Simulation summary

According to harmonic transition-state theory on r2SCAN+rVV10//rev-vdW-DF2, the elementary step AlClI2* → AlI2* + Cl* on the Al-terminated (110) surface of γ-TiAl (remark: the same calculation in rev-vdW-DF2 missed its lab check on barriers; the slab's lower magnetic state isn't used) has a log10 of the forward rate constant in s⁻¹ (200 °C) of 10.6, a log10 of the forward rate constant in s⁻¹ (300 °C) of 11.0, a log10 of the forward rate constant in s⁻¹ (400 °C) of 11.2, a log10 of the backward rate constant in s⁻¹ (300 °C, per site at unit coverages) of 11.7 and a log10 of the reaction probability per collision from the gas (300 °C) of 0.0.

At the DFT-PBEsol level, an interstitial Cu atom (Cu_i) in α-alumina in No. 167 (q = +1) shows a distance from Cu to O (the 6 nearest O) of 2.06 Å and a distance from Cu to Al (the 2 nearest Al) of 2.19 Å.